First-principles data

Compound	Symmetry	Case	Method	Result
rhombohedral Mg$_{2}$Zn$_{3}$SSe$_{4}$	R3m	+1.5% biaxial strain in the (10-10) plane	PBEsol	atomic volume 23.5 Å3/atom
cubic CdY	Pm-3m	on the lattice of ZnY	r2SCAN	density of states N(E) averaged over approximately E$_{F}$ ± 0.2 eV 0.942 states/eV per atom; average Fermi velocity 3.596 10⁵ m/s; G$_{H}$ 38.91 GPa; modulus of elasticity (Hill average) 104.1 GPa; second-order elastic constant C$_{11}$ 129.4 GPa; second-order elastic constant C$_{12}$ 95.94 GPa
chalcopyrite AgInSe$_{2}$	I-42d	+2.4% uniaxial strain along [001]	LDA	E$_{strained}$ − E$_{unstrained}$ 1.226 meV per atom; σ (uniaxial, tension positive) 0.651 GPa
orthorhombic SrNiPdGeSi	Pma2	-	r2SCAN	atomic volume 17.9 Å3/atom